Calculated properties

amorphous In-Ga oxide (In:Ga = 1:5), O atom (bonded to 3 Ga; 3.35 Å from the defect) at interstitial H (charge +1; as a hydroxyl; nearest metals Ga at 2.3 Å, Ga at 2.5 Å, In at 2.8 Å, Ga at 2.8 Å and In at 3.3 Å)
functional: HSE06 on r2SCAN geometries
remark: such values missed their lab check; a learned potential made the glass; includes a lasting rearrangement of the glass
oxygen-17 quadrupolar coupling C_Q: 3.54 MHz